At the MACE-MPA-0 (machine-learned potential) level, La2NiN2 (lanthanum nickel nitride) (I4/mmm, No. 139) shows an elastic constant C44 of 24.04 GPa, a Poisson's ratio (Hill average) of 0.324, a longitudinal speed of sound in a polycrystal of 4.545 km/s, a transverse speed of sound in a polycrystal of 2.321 km/s and an elastic Debye temperature of 301.0 K.